amorphous HfO2 between TaN(001) electrodes, Ta atom (bonded to 6 N at 2.12 to 2.41 Å; 2.0 Å into the electrode from the electrode's outer plane) in a stack; r2SCAN ΔSCF (remark: atoms' shifts narrowly missed their lab check; one small model of the interface); difference of the Ta 4f binding energy from that of gaseous TaF5 (the solid's counted from the Fermi level, and the gas's from the vacuum level) -12.08 eV; core-level Ta 4f binding-energy shift (relative to the mean line inside the electrode) -0.32 eV